Computed values

Compound & Space group & Method & Computed band gap [eV] \\
\hline
tetragonal Pd5Ni & P4/mmm & r²SCAN & 0.0 \\